Calculated properties

Compound & Space group & Theory & Mass density [g/cm3] & E$_{compound}$ − E$_{competing}$ phases [meV/atom] & Crystal binding energy relative to isolated atoms [eV/atom] \\
\hline
barium cadmium tin arsenide (BaCdSnAs$_{2}$) & Cmc2$_{1}$ & r2SCAN+rVV10 & 5.67 & 86 & 3.28 \\